Simulation summary

At the r2SCAN level, trigonal Hf2Ni4ZnIn in P-3m1 shows a position of the reflectivity dip of 520 nm and a R at the reflectance dip of 40 %.
At the r2SCAN+U level, triclinic LiFeV(PO4)2F2 in P1 shows a 2p-projected electron count per O site in the occupied bands of 5.0, an O 2p-band center vs. VBM (occupied states) of -3.34 eV, a 2p-projected electron count per F site in the occupied bands of 5.6 and a F 2p-band center vs. VBM (occupied states) of -4.47 eV.
At the r2SCAN+rVV10 level, monoclinic SbO2H5Cl6 in C2/c shows a Vzz(Sb) of -4.39 ×10²¹ V/m², a (Vxx − Vyy)/Vzz at the Sb site of 0.33, a size of the Sb NMR quadrupolar coupling CQ of 57.6 MHz, a max. NQR freq. (Sb) of 16.9 MHz, a Vzz(O) of -14.4 ×10²¹ V/m² and a (Vxx − Vyy)/Vzz at the O site of 0.55.
According to r2SCAN, tetragonal ScNb2Ga4 in I4/mmm has an average volume of scandium atoms by Bader partitioning of 12.3 Å3, an average volume of niobium atoms by Bader partitioning of 16.5 Å3 and an average volume of gallium atoms by Bader partitioning of 18.9 Å3.
At the r2SCAN+rVV10 level, orthorhombic Tl2SeS2 in Cmc21 shows an average volume of thallium atoms by Bader partitioning of 29.5 Å3, an average volume of selenium atoms by Bader partitioning of 24.0 Å3 and an average volume of sulfur atoms by Bader partitioning of 25.7 Å3.
According to r2SCAN, monoclinic Sc6AuIn3 in P21/m has a 3d-projected electron count per Sc site in the occupied bands of 1.9, a normalized first moment of the occupied Sc 3d projected density of states about EF of -1.47 eV, a 5d-projected electron count per Au site in the occupied bands of 9.5, a normalized first moment of the occupied Au 5d projected density of states about EF of -5.24 eV, a 5s-projected electron count per In site in the occupied bands of 1.2 and a normalized first moment of the occupied In 5s projected density of states about EF of -5.94 eV.
At the r2SCAN level, tetragonal SrLa2Zn3 in P4/mmm shows a L* of 83, a CIELAB red-green coordinate a* of -4, a b* value of 1 and a chroma C* of 4.
According to r2SCAN shifted to the HSE06 gap, CuTcO4Br in P-1 has a refractive index at 589 nm in a direction 18° from the b axis of 2.48, a n(589 nm) at 31° from c of 2.52 and a n(589 nm) at 26° from the a axis of 5.32.
According to r2SCAN+U, Mn2O3(OH) in Pmc21 has an effective mass of electrons of 3.40 m_e.
At the r2SCAN level, cubic Mn4Al13Si4 in F-43m shows an intensity reflection coefficient at 450 nm of 56 %, an intensity reflection coefficient at 550 nm of 54 %, an intensity reflection coefficient at 633 nm of 53 % and an intensity reflection coefficient at 650 nm of 54 %.
According to HSE06, monoclinic C8H9F8N4NiP in C2/c has a theoretical lowest direct bandgap of 3.95 eV.
At the r2SCAN+rVV10 level, Ba2SrS3 in P-3m1 shows a B/G of 1.69, a longitudinal wave speed cL of 4.60 km/s, a shear wave velocity of 2.65 km/s, a Debye velocity of 2.94 km/s, a ΘD of 279 K and a κph,min of 0.56 W m-1 K-1.
At the r2SCAN level, CaPtAl9 in P63/mmc shows a shear modulus of 33.5 GPa, a Young's modulus E of 88.7 GPa, a Poisson's ratio ν of 0.32, a crystallographic density Dx of 3.92 g/cm^3, a B of 81.5 GPa and a universal anisotropic index of 0.77.
According to r2SCAN, Sc4Rh5Ga in P4/mmm has a formation energy of -1.0 eV/atom.
According to r2SCAN+rVV10, BaTbAgTe3 in Cmcm (remark: 4f levels left out) has a band gap pressure coefficient of -55.1 meV/GPa, a theoretical V(dE_g/dV) of 2.24 eV, a theoretical volume deformation potential of the minimum direct band gap of 1.08 eV and a B of 40.6 GPa.
At the r2SCAN level, FeRh2Pt in I-4m2 shows a bulk modulus K of 240 GPa.
According to r2SCAN, cubic Mn2Al3Si in Fd-3m has an average volume per atom of 14 Å3/atom.
According to r2SCAN+rVV10, trigonal GaSiAsSe in P3m1 has an effective mass of electrons of 0.39 m_e.
According to r2SCAN, monoclinic CoRhIr2 in C2/m has an absolute value of the spin moment μS at the Co site (SOC included) of 2.03 μ_B.
At the r2SCAN+rVV10 level, monoclinic Sn4Te2SeS in P2/m shows an interband ε2 at 0.5 eV of 11, an interband ε2 at 0.75 eV of 16, an interband ε2 at 1 eV of 28, an interband ε2 at 1.25 eV of 34, an interband ε2 at 1.5 eV of 46 and an interband ε2 at 2 eV of 55.
At the r2SCAN+U level, monoclinic Co3Sn(PO4)4 in Pm shows a bulk modulus K of 61 GPa.
At the r2SCAN+rVV10 level, trigonal In2Se in P-3m1 shows a stiffness matrix element C11 of 58.9 GPa, a stiffness matrix element C12 of 11.8 GPa, a stiffness matrix element C13 of 32.6 GPa, a stiffness matrix element C33 of 61.3 GPa, a stiffness matrix element C44 of 28.3 GPa and a stiffness matrix element C14 of -16.8 GPa.
According to r2SCAN shifted to the HSE06 gap, monoclinic Li3Mn2US6 in C2/m has a theoretical E_onset − Eg of 0.14 eV, a direct-transition absorption onset at α = 10 × 10⁴ cm⁻¹ of 2.33 eV, a direct absorption coefficient at 589 nm of 0.00 per μm and a limiting efficiency of a 0.5-micrometre-thick solar cell based on the direct absorption spectrum of 17.8 %.
According to r2SCAN+rVV10, orthorhombic Cs5PmO4 in Pmmn has an electron DOS mass mde of 0.50 m_e, an effective conduction band density of states (300 K) of 8.9e+18 cm^-3, an energy of the next conduction band above the lowest one of 0.73 eV, a hole effective mass of 2.6 m_e, a valence band DOS mass of 2.6 m_e and a valence-band effective DOS at 300 K of 1e+20 cm^-3.